Calculated properties

Q: What does PBEsol Born-Oppenheimer dynamics give for the Cd PKA in GaAs (ε = −2%)?
A: The displacement threshold is 6.71 eV.

Q: What does r²SCAN+rVV10 give for H₃N₃Th₂ (Cm, No. 8)?
A: The density is 8.16 g/cm³ and the cohesive energy is 5.48 eV/atom.

Q: What does r2SCAN give for Cs2WO4 (Pnma)?
A: The magnetic moment is 0.00 μB per atom.

Task: estimate the r²SCAN+rVV10 result for C₂ClLa₂ (C2/m, No. 12).
Answer: volume 20.3 Å³ per atom